First-principles data

compound, space group, functional, remark, energy of formation [eV per atom]
TiRu₂PbO₆, R3, DFT-r2SCAN, doubtful: it includes the strain energy of another functional's geometry, -1.59